Calculated properties

Crystal; Case; Functional; Remark; Mean energy of reaction for building up this coverage from zero [eV]
H-passivated Si(110) (one H per top Si atom) in which 0.8 H/nm² have been swapped for F; reaction H(surface) + 1/2 F2(g) → F(surface) + 1/2 H2(g), 1.25 nm² surface cell; HSE06//r2SCAN+rVV10; r2SCAN+rVV10 missed its lab check on metals; -3.73
initially bare Si0.5Ge0.5(100), with buckled dimers (p(2×2)), after adsorbing 6.5 Br per nm²; reaction Br(g) → Br(surface), 1.23 nm² surface cell; HSE06//r2SCAN+rVV10; "r2SCAN+rVV10 missed its lab check on metals; one random arrangement of the alloy"; -3.13